First-principles data

Nb_6 on unpassivated Si(100) p(2×2) (buckled-dimer reconstruction), most favorable adsorption geometry found, cluster unreacted with the surface by r2SCAN+rVV10 (remark: this method missed its lab check; an atom lies within the surface; the intact adatom is only metastable; rests on an intact structure that is metastable against reacting with the surface; the program warned about an electronic state; the flat form isn't level) -> island binding energy per atom with respect to well-separated adatoms (> 0 if bound) 0.40 eV
Ni_3/β-Si3N4(10-10) with surface NH2 and NH densities of 4.5 and 4.5 nm⁻², respectively, most favorable adsorption geometry found, cluster unreacted with the surface by GGA-PBEsol (remark: the same calculation in r2SCAN+rVV10 missed its lab check; may include a change of the surface itself; an atom lies within the surface; the flat form isn't level) -> island binding energy per atom with respect to well-separated adatoms (> 0 if bound) 0.73 eV, formation energy per atom relative to the bulk metal 2.14 eV, cohesive energy per atom of the adsorbed cluster, including its bonding to the surface, vs. free atoms (positive = bound) 3.32 eV
Sb_5 supported on the 0.5 ML (2×1) phase of O chemisorbed in the threefold hollows of W(110), most favorable adsorption geometry found, cluster unreacted with the surface by r2SCAN+rVV10 (remark: this method missed its lab check; the flat form isn't level) -> island binding energy per atom with respect to well-separated adatoms (> 0 if bound) -0.30 eV, cohesive energy per atom of the adsorbed cluster, including its bonding to the surface, vs. free atoms (positive = bound) 3.13 eV, energy to split into supported clusters of 3 and 2 atoms -1.23 eV
a 3-atom Bi cluster on θ-TaN(0001), with a full layer of NH in the places of the next N, lowest form found, unreacted with the surface by RPBE (remark: the same calculation in r2SCAN+rVV10 missed its lab check; the intact adatom is only metastable; an idealized termination) -> island binding energy per atom with respect to well-separated adatoms (> 0 if bound) 1.43 eV, E_(N−1) + E1 − EN (adsorbed clusters and isolated adatom) 1.90 eV
a 4-atom Re cluster on Ir(111), lowest form found, unreacted with the surface by GGA-PBEsol (remark: the same calculation in r2SCAN+rVV10 missed its lab check) -> island binding energy per atom with respect to well-separated adatoms (> 0 if bound) 0.89 eV, E_(N−1) + E1 − EN (adsorbed clusters and isolated adatom) 1.15 eV, formation energy per atom relative to the bulk metal 1.59 eV, cohesive energy per atom of the adsorbed cluster, including its bonding to the surface, vs. free atoms (positive = bound) 7.20 eV, energy to split into supported clusters of 2 and 2 atoms 2.10 eV
cluster of 3 Fe atoms on the clean W termination of WC(0001), most favorable adsorption geometry found, cluster unreacted with the surface by r2SCAN+rVV10 (remark: this method missed its lab check) -> island binding energy per atom with respect to well-separated adatoms (> 0 if bound) 0.16 eV, E_(N−1) + E1 − EN (adsorbed clusters and isolated adatom) 0.41 eV, formation energy per atom relative to the bulk metal 0.41 eV, cohesive energy per atom of the adsorbed cluster, including its bonding to the surface, vs. free atoms (positive = bound) 4.47 eV
2-atom manganese cluster on the (111) surface of platinum, most favorable adsorption geometry found, cluster unreacted with the surface by r2SCAN+rVV10 (remark: this method missed its lab check; the program warned about an electronic state) -> island binding energy per atom with respect to well-separated adatoms (> 0 if bound) -0.09 eV, E_(N−1) + E1 − EN (adsorbed clusters and isolated adatom) -0.18 eV, cohesive energy per atom of the adsorbed cluster, including its bonding to the surface, vs. free atoms (positive = bound) 4.18 eV
Ru_6 cluster on α-cristobalite SiO2(101) (2.4 OSiMe3/nm², 2.4 OH/nm²), most favorable adsorption geometry found, cluster unreacted with the surface by HSE06+D3(BJ)//r2SCAN+rVV10 (remark: the same calculation in r2SCAN+rVV10 missed its lab check; may include a change of the surface itself; an atom lies within the surface; rests on an intact structure that is metastable against reacting with the surface; the program warned about an electronic state) -> island binding energy per atom with respect to well-separated adatoms (> 0 if bound) 2.21 eV, energy to split into supported clusters of 4 and 2 atoms 4.20 eV
Nb_3 adsorbed on C54-phase TiSi2(001), clean surface, lowest-energy motif found, surface reactions not excluded by RPBE (remark: the same calculation in r2SCAN+rVV10 missed its lab check; may include a change of the surface itself; it reacts with the surface, and a lower structure may well be missing; the thin slab distorts; the surface is metastable, as it has a lower form) -> island binding energy per atom with respect to well-separated adatoms (> 0 if bound) -1.32 eV, formation energy per atom relative to the bulk metal -0.15 eV, cohesive energy per atom of the adsorbed cluster, including its bonding to the surface, vs. free atoms (positive = bound) 6.53 eV
Rh6 cluster adsorbed on clean IrO2(110), most favorable adsorption geometry found, cluster unreacted with the surface by r2SCAN+rVV10 (remark: this method missed its lab check; the thin slab distorts) -> island binding energy per atom with respect to well-separated adatoms (> 0 if bound) 0.77 eV, E_(N−1) + E1 − EN (adsorbed clusters and isolated adatom) 0.52 eV, formation energy per atom relative to the bulk metal 1.06 eV, cohesive energy per atom of the adsorbed cluster, including its bonding to the surface, vs. free atoms (positive = bound) 4.72 eV, energy to split into supported clusters of 4 and 2 atoms 0.56 eV, energy to split into supported clusters of 3 and 3 atoms 1.48 eV
a 5-atom Zn cluster on a free monolayer of MoS2, with one top S in 16 missing, lowest form found, unreacted with the surface by rev-vdW-DF2 (remark: the same calculation in r2SCAN+rVV10 missed its lab check; each separated part has a vacancy of its own; a cluster changed between flat and heaped in this method; the flat form isn't level) -> island binding energy per atom with respect to well-separated adatoms (> 0 if bound) 0.07 eV, E_(N−1) + E1 − EN (adsorbed clusters and isolated adatom) 0.14 eV, energy to split into supported clusters of 3 and 2 atoms -0.21 eV
a 2-atom Rh cluster on monolayer 1T-PtSe2, lowest form found, unreacted with the surface by r2SCAN+rVV10 (remark: this method missed its lab check; rests on an intact structure that is metastable against reacting with the surface) -> island binding energy per atom with respect to well-separated adatoms (> 0 if bound) 0.16 eV, E_(N−1) + E1 − EN (adsorbed clusters and isolated adatom) 0.32 eV
Au_6 cluster on 1L-MoTe2, most favorable adsorption geometry found, cluster unreacted with the surface by rev-vdW-DF2 (remark: the same calculation in r2SCAN+rVV10 missed its lab check; the flat form isn't level) -> island binding energy per atom with respect to well-separated adatoms (> 0 if bound) 1.07 eV, formation energy per atom relative to the bulk metal 1.03 eV, cohesive energy per atom of the adsorbed cluster, including its bonding to the surface, vs. free atoms (positive = bound) 2.34 eV, energy to split into supported clusters of 4 and 2 atoms 1.50 eV, energy to split into supported clusters of 3 and 3 atoms 2.16 eV
Mn_4 cluster on a 1T-HfS2 monolayer, most favorable adsorption geometry found, cluster unreacted with the surface by r2SCAN+rVV10 (remark: this method missed its lab check; its magnetic state differs between methods) -> island binding energy per atom with respect to well-separated adatoms (> 0 if bound) -0.20 eV, E_(N−1) + E1 − EN (adsorbed clusters and isolated adatom) -0.02 eV, cohesive energy per atom of the adsorbed cluster, including its bonding to the surface, vs. free atoms (positive = bound) 2.19 eV, energy to split into supported clusters of 2 and 2 atoms 0.38 eV
Sb_3 on hydroxylated α-Al2O3(0001) (15.3 bridging OH nm⁻²), most favorable adsorption geometry found, cluster unreacted with the surface by rev-vdW-DF2 (remark: the same calculation in r2SCAN+rVV10 missed its lab check; the flat form isn't level) -> island binding energy per atom with respect to well-separated adatoms (> 0 if bound) 1.59 eV, E_(N−1) + E1 − EN (adsorbed clusters and isolated adatom) 2.12 eV, cohesive energy per atom of the adsorbed cluster, including its bonding to the surface, vs. free atoms (positive = bound) 2.20 eV
Ta_6 cluster on 1L-WS2, most favorable adsorption geometry found, cluster unreacted with the surface by r2SCAN+rVV10 (remark: this method missed its lab check; the intact adatom is only metastable; rests on an intact structure that is metastable against reacting with the surface; the program warned about an electronic state) -> island binding energy per atom with respect to well-separated adatoms (> 0 if bound) 3.23 eV, E_(N−1) + E1 − EN (adsorbed clusters and isolated adatom) 4.82 eV